DFT results

compound, space group, system, theory, remark, result
Ta55Sb8Se10, "I4/mmm, No. 139", -, r2SCAN, -, ΔE_f -0.26 eV per atom
GdY2Sc3O6(O2)3, "Cm, No. 8", -, HSE06, -, calculated band gap E_g 5.40 eV
Ca2MgPd13Si2, "P4mm, No. 99", -, r2SCAN, -, density 8.87 g/cc; formation energy with respect to competing phases 40 meV/atom; cohesive energy per atom 4.40 eV per atom; electronic density of states at the Fermi level N(E_F) 0.42 per eV per atom
sodalite-type Na4Ga3Ge3O12(BH4), -, -, r2SCAN, -, calculated band gap E_g 4.37 eV
Hf5As4, "P-3m1, No. 164", -, r2SCAN, -, bulk elastic modulus 128 GPa
CsLa2Y2Te5, "P63/mmc, No. 194", (0001) slab, r2SCAN+rVV10, -, surface formation energy 0.45 J/m2
CaPdIn2, "Cmcm, No. 63", -, r2SCAN, -, magnetization M 0.00 μB per atom
Cs2AgBiCl6 double perovskite, "Fm-3m, No. 225", (331) slab, r2SCAN, perhaps lowered by a distortion, surface formation energy 0.22 J/m2
TiGeSi, "Fdd2, No. 43", (113) slab, RPBE, -, E_ad of H using RPBE -0.07 eV
MoP2O6, "C2/c, No. 15", -, r2SCAN+U, -, shear modulus G 19 GPa; E-modulus 50 GPa
Zr5C4N, "R-3m, No. 166", (10-110) slab, r2SCAN, -, r²SCAN adsorption energy of H -0.54 eV; DFT-r2SCAN OH adsorption energy -1.02 eV; r2SCAN adsorption energy of H relative to that of OH 0.48 eV
FeNiPt, Cmmm, -, r2SCAN, -, maximum magnetic moment on an individual atom 3.32 Bohr magnetons; spontaneous magnetization 1.35 T; abs((N_↑ − N_↓)/(N_↑ + N_↓)) at E_F 68 %; energy gain of the FM state over the most stable alternative spin configuration 64 meV per magnetic atom
CsInAs, Immm, -, r2SCAN+rVV10, -, ΔE_f -0.48 eV per atom
Li2Ge(OH)6, P-3, -, r2SCAN+rVV10, -, density 2.93 g/cc; formation energy with respect to competing phases 5 meV/atom; cohesive energy per atom 4.07 eV per atom
Bi2Mg7NiO11, "Aem2, No. 39", -, r2SCAN+U, -, maximum magnetic moment on an individual atom 1.65 Bohr magnetons; spontaneous magnetization 0.00 T; energy gain of the FM state over the most stable alternative spin configuration -78 meV per magnetic atom
Ni7Co2O9, "Fm-3m, No. 225", -, r2SCAN, -, shear modulus G 92 GPa; E-modulus 241 GPa